{"formula": "IrO2", "sg": "P42/mnm", "case": "I migration by the interstitial mechanism, in the fastest direction, along [001], under 1 bar of I2, as if the solution stayed dilute and no compound formed", "xc": "r²SCAN + harmonic transition-state theory", "remark": "not checked against measurements; the small cell strains the interstitial, raising its energy; in at least one functional the barrier is too small to resolve; reaching this path from the most stable site may cost more", "log₁₀[Φ/(atoms m⁻¹ s⁻¹)] at 100 °C": -104.0, "log₁₀[Φ/(atoms m⁻¹ s⁻¹)] at 400 °C": -50.2, "log₁₀[Φ/(atoms m⁻¹ s⁻¹)] at 800 °C": -25.2}
{"formula": "hexagonal NbSi₂ (niobium disilicide)", "sg": "#180", "case": "Oᵢ diffusion, 1 bar O₂ atmosphere, fastest transport direction, lying in the (001) plane, ideal dilute solution assumed, compound formation excluded", "xc": "r²SCAN + harmonic transition-state theory", "remark": "not checked against measurements; reaching this path from the most stable site may cost more; beyond the dilute limit, so only a formal value", "log₁₀[Φ/(atoms m⁻¹ s⁻¹)] at 100 °C": 14.9, "log₁₀[Φ/(atoms m⁻¹ s⁻¹)] at 400 °C": 15.9}
{"formula": "cubic Ni (nickel)", "sg": "#225", "case": "Brᵢ diffusion, ferromagnetic state, at 1 bar HBr and 1 bar H₂, dilute-solution approximation, ignoring compound formation", "xc": "RPBE + harmonic transition-state theory", "remark": "not checked against measurements; the small cell strains the interstitial, raising its energy; the small cell strains the saddle, raising its energy", "log₁₀[Φ/(atoms m⁻¹ s⁻¹)] at 100 °C": -80.5, "log₁₀[Φ/(atoms m⁻¹ s⁻¹)] at 400 °C": -37.1, "log₁₀[Φ/(atoms m⁻¹ s⁻¹)] at 800 °C": -16.9}
{"formula": "orthorhombic ZrSi₂ (zirconium disilicide)", "sg": "#63", "case": "Clᵢ diffusion, kick-out configuration with Cl in place of Si at the energy minimum, transport along the fastest axis [100], 1 bar Cl₂ atmosphere, hypothetical dilute solution with no compound forming", "xc": "RPBE + harmonic transition-state theory on rescaled r²SCAN geometries and vibrations", "remark": "not checked against measurements; one saddle of the network is mostly a move of host atoms, with an assumed prefactor; reaching this path from the most stable site may cost more", "log₁₀[Φ/(atoms m⁻¹ s⁻¹)] at 100 °C": -53.2, "log₁₀[Φ/(atoms m⁻¹ s⁻¹)] at 400 °C": -21.7, "log₁₀[Φ/(atoms m⁻¹ s⁻¹)] at 800 °C": -7.0}
{"formula": "Mo2C", "sg": "Pbcn", "case": "B migration by the interstitial mechanism, in the fastest direction, along [001], under 1 bar each of B2H6 and H2, as if the solution stayed dilute and no compound formed", "xc": "r²SCAN + harmonic transition-state theory", "remark": "not checked against measurements; one saddle of the network is mostly a move of host atoms, with an assumed prefactor; beyond the dilute limit, so only a formal value", "log₁₀[Φ/(atoms m⁻¹ s⁻¹)] at 400 °C": 6.5, "log₁₀[Φ/(atoms m⁻¹ s⁻¹)] at 800 °C": 14.5}
{"formula": "Ta", "sg": "Im-3m", "case": "B migration by the interstitial mechanism, under 1 bar each of B2H6 and H2, as if the solution stayed dilute and no compound formed", "xc": "PBEsol + harmonic transition-state theory on rescaled r²SCAN geometries and vibrations", "remark": "the same calculation in r2SCAN missed its lab check on diffusivities; beyond the dilute limit, so only a formal value", "log₁₀[Φ/(atoms m⁻¹ s⁻¹)] at 100 °C": 12.9, "log₁₀[Φ/(atoms m⁻¹ s⁻¹)] at 400 °C": 19.5, "log₁₀[Φ/(atoms m⁻¹ s⁻¹)] at 800 °C": 22.6}
{"formula": "trigonal W₂C (ditungsten carbide)", "sg": "#162", "case": "Oᵢ diffusion, 1 bar O₂ atmosphere, fastest transport direction, lying in the (001) plane, ideal dilute solution assumed, compound formation excluded", "xc": "PBEsol + harmonic transition-state theory on rescaled r²SCAN geometries and vibrations", "remark": "not checked against measurements; beyond the dilute limit, so only a formal value", "log₁₀[Φ/(atoms m⁻¹ s⁻¹)] at 100 °C": 10.2}
{"formula": "hexagonal TaSi₂ (tantalum disilicide)", "sg": "#180", "case": "Sᵢ diffusion, kick-out configuration with S in place of Si at the energy minimum, transport along the fastest axis [001], 1 bar S₂ atmosphere, hypothetical dilute solution with no compound forming", "xc": "PBEsol + harmonic transition-state theory on rescaled r²SCAN geometries and vibrations", "remark": "not checked against measurements; one saddle of the network is mostly a move of host atoms, with an assumed prefactor; reaching this path from the most stable site may cost more", "log₁₀[Φ/(atoms m⁻¹ s⁻¹)] at 100 °C": -47.7, "log₁₀[Φ/(atoms m⁻¹ s⁻¹)] at 400 °C": -18.9, "log₁₀[Φ/(atoms m⁻¹ s⁻¹)] at 800 °C": -5.6}
{"formula": "VN", "sg": "P-6m2", "case": "F migration by the interstitial mechanism, on the way F takes a site of N and pushes that atom out, in the fastest direction, nearly isotropic, under 1 bar of F2, as if the solution stayed dilute and no compound formed", "xc": "PBEsol + harmonic transition-state theory on rescaled r²SCAN geometries and vibrations", "remark": "not checked against measurements; a lower path may have been missed", "log₁₀[Φ/(atoms m⁻¹ s⁻¹)] at 100 °C": -65.9, "log₁₀[Φ/(atoms m⁻¹ s⁻¹)] at 400 °C": -28.3, "log₁₀[Φ/(atoms m⁻¹ s⁻¹)] at 800 °C": -10.9}
{"formula": "tetragonal TiAl₃ (titanium trialuminide)", "sg": "#139", "case": "Heᵢ diffusion, fastest in-plane direction within (001), 1 bar He, dilute limit, no compound formation", "xc": "PBEsol + harmonic transition-state theory on rescaled r²SCAN geometries and vibrations", "remark": "not checked against measurements", "log₁₀[Φ/(atoms m⁻¹ s⁻¹)] at 100 °C": -36.8, "log₁₀[Φ/(atoms m⁻¹ s⁻¹)] at 400 °C": -12.7, "log₁₀[Φ/(atoms m⁻¹ s⁻¹)] at 800 °C": -1.5}
{"formula": "hexagonal TaN (tantalum nitride)", "sg": "#187", "case": "Pᵢ diffusion, P on the N site with that N atom displaced, fastest direction, in the (001) plane, 1 bar each of PH₃ and H₂, dilute limit, no compound formation", "xc": "r²SCAN+rVV10 + harmonic transition-state theory on rescaled r²SCAN geometries and vibrations", "remark": "not checked against measurements; the small cell strains the interstitial, raising its energy; the small cell strains the saddle, raising its energy; a lower path may have been missed", "log₁₀[Φ/(atoms m⁻¹ s⁻¹)] at 100 °C": -125.3, "log₁₀[Φ/(atoms m⁻¹ s⁻¹)] at 400 °C": -59.0, "log₁₀[Φ/(atoms m⁻¹ s⁻¹)] at 800 °C": -28.3}
{"formula": "hexagonal Ti (titanium)", "sg": "#194", "case": "Heᵢ diffusion, along the fastest direction [001], He pressure of 1 bar, assuming a dilute solution and no compound formation", "xc": "PBEsol + harmonic transition-state theory on rescaled r²SCAN geometries and vibrations", "remark": "not checked against measurements", "log₁₀[Φ/(atoms m⁻¹ s⁻¹)] at 100 °C": -24.6, "log₁₀[Φ/(atoms m⁻¹ s⁻¹)] at 400 °C": -5.9, "log₁₀[Φ/(atoms m⁻¹ s⁻¹)] at 800 °C": 2.8}
{"formula": "AuAl2", "sg": "Fm-3m", "case": "S migration by the interstitial mechanism, at rest S takes a site of Au and pushes that atom out, under 1 bar each of H2S and H2, as if the solution stayed dilute and no compound formed", "xc": "r²SCAN + harmonic transition-state theory", "remark": "not checked against measurements; the lowest interstitial has a host atom off its site, which may take a high barrier to reach; in the undisturbed crystal it would dissolve less, bind to vacancies more strongly and perhaps move faster", "log₁₀[Φ/(atoms m⁻¹ s⁻¹)] at 100 °C": -15.0, "log₁₀[Φ/(atoms m⁻¹ s⁻¹)] at 400 °C": 1.1, "log₁₀[Φ/(atoms m⁻¹ s⁻¹)] at 800 °C": 8.7}
{"formula": "cubic TiC (titanium carbide)", "sg": "#225", "case": "Nᵢ diffusion, ground state N on a C site with the C atom pushed out, 1 bar each of NH₃ and H₂, dilute limit, no compound formation", "xc": "r²SCAN + harmonic transition-state theory", "remark": "not checked against measurements; the lowest interstitial has a host atom off its site, which may take a high barrier to reach; in the undisturbed crystal it would dissolve less, bind to vacancies much more strongly and perhaps move faster", "log₁₀[Φ/(atoms m⁻¹ s⁻¹)] at 100 °C": -41.5, "log₁₀[Φ/(atoms m⁻¹ s⁻¹)] at 400 °C": -12.5, "log₁₀[Φ/(atoms m⁻¹ s⁻¹)] at 800 °C": 1.2}
{"formula": "hexagonal Ti₅Si₃ (pentatitanium trisilicide)", "sg": "#193", "case": "Nᵢ diffusion, parallel to [001], where diffusion is fastest, NH₃ and H₂ partial pressures of 1 bar each, dilute-solution approximation, ignoring compound formation", "xc": "PBEsol + harmonic transition-state theory on rescaled r²SCAN geometries and vibrations", "remark": "not checked against measurements; beyond the dilute limit, so only a formal value", "log₁₀[Φ/(atoms m⁻¹ s⁻¹)] at 100 °C": 21.8, "log₁₀[Φ/(atoms m⁻¹ s⁻¹)] at 400 °C": 22.3, "log₁₀[Φ/(atoms m⁻¹ s⁻¹)] at 800 °C": 22.8}